hexagonal CaNi4Ga6 in P-6m2, no. 187 by optB88-vdW (remark: doubtful: it includes the strain energy of another functional's geometry) -> formation energy -0.36 eV per atom
tetragonal ScMo2Al4 in I4/mmm, no. 139 by DFT-PBEsol -> formation energy -0.36 eV per atom
monoclinic In2Ga3As3Sb2 in Cm, no. 8 by r²SCAN+D3(BJ)-ATM -> formation energy -0.30 eV per atom
MgCdZn3Te5 in Cm by WC (remark: doubtful: it includes the strain energy of another functional's geometry) -> formation energy -0.38 eV per atom
tetragonal MgRh4In3 in I4/mmm, no. 139 by SevenNet-0 (machine-learned potential) -> formation energy -0.52 eV per atom
orthorhombic MgVO3 in Cmcm, no. 63 by DFT-PBEsol -> formation energy -2.61 eV per atom
orthorhombic Al5PAsSb3 in Imm2, no. 44 by r²SCAN+D3(BJ)+SOC (remark: doubtful: it includes the strain energy of another functional's geometry) -> formation energy -0.35 eV per atom
tetragonal Ti4Pd4Au3 in I4/mmm, no. 139 by DFT-PBEsol -> formation energy -0.60 eV per atom
monoclinic Si4CSn3 in Cm, no. 8 by DFT (LDA) -> formation energy 0.32 eV per atom
tetragonal SrCaSi4 in I-4m2, no. 119 by DFT (LDA) (remark: doubtful: it includes the strain energy of another functional's geometry) -> formation energy -0.48 eV per atom
monoclinic TiPt3Se8 in P2/m, no. 10 by r²SCAN-L (remark: doubtful: it includes the strain energy of another functional's geometry) -> formation energy -0.57 eV per atom
Mg2Zn4SeS4Te in Cm by MACE-MPA-0 (machine-learned potential) -> formation energy -0.89 eV per atom
orthorhombic Au2Al in Pnma, no. 62 by DFT-HSE06 (remark: doubtful: it includes the strain energy of another functional's geometry) -> formation energy -0.34 eV per atom; vs measured: Au2Al (γ): formation enthalpy = -104.7 kJ/mol
rhombohedral Zr3S5Te in R3, no. 146 by r²SCAN+D3(BJ) -> formation energy -1.72 eV per atom
orthorhombic CaAu5GaGe in Imm2, no. 44 by DFT-PBEsol -> formation energy -0.33 eV per atom
tetragonal LaYAu4 in P4/mmm, no. 123 by DFT-r2SCAN -> formation energy -0.87 eV per atom
Mg3Zn4Se7 in R3m by r²SCAN+rVV10 -> formation energy -1.08 eV per atom
tetragonal IrRh2Ni5 in I4/mmm, no. 139 by BEEF-vdW (remark: doubtful: it includes the strain energy of another functional's geometry) -> formation energy 0.05 eV per atom
hexagonal TiZn3 in P6_3/mmc, no. 194 by vdW-DF-C09 -> formation energy -0.21 eV per atom
orthorhombic CsKSiF2Br2Cl2 in F222, no. 22 by MS2 (remark: doubtful: it includes the strain energy of another functional's geometry) -> formation energy -2.01 eV per atom
rhombohedral Sn6SiGe3 in R3m, no. 160 by DFT-r2SCAN -> formation energy 0.07 eV per atom
monoclinic La4Co2ZnCd2 in Pm, no. 6 by MS1 (remark: doubtful: it includes the strain energy of another functional's geometry) -> formation energy -0.23 eV per atom
WTi2VO8 in Cmmm by DFT-PBEsol (remark: not the ground state) -> formation energy -2.66 eV per atom
Cs2HgSnTe4 in I-42m by DFT (LDA) (remark: doubtful: it includes the strain energy of another functional's geometry) -> formation energy -0.62 eV per atom